DFT results

Calculations on a Ga atom (bonded to 4 O; 3.56 Å from the defect) at an O vacancy holding one H (charge +1; as H on metal; the missing O was bonded to 2 Ga and 1 Zn; nearest metals Ga at 1.8 Å, Ga at 1.9 Å, Zn at 2.6 Å, Zn at 3.0 Å and Zn at 3.2 Å) in amorphous InGaZnO4 of low density (5.24 g/cm³) with HSE06 on r2SCAN geometries (remark: such values missed their lab check; a learned potential made the glass) yield a ⁷¹Ga quadrupolar coupling constant C_Q of 22.3 MHz.